DFT results

## gas-phase reaction W(PF3)3 → W(PF3)2 + PF3
a collision-limit estimate on ωB97M-V//PBE0-D3(BJ) results
remark: not checked against measurements
upper-bound log10 k(p→∞) at 200 °C, with k in s⁻¹: -7.6
upper-bound log10 k(p→∞) at 300 °C, with k in s⁻¹: -2.5
upper-bound log10 k(p→∞) at 400 °C, with k in s⁻¹: 1.0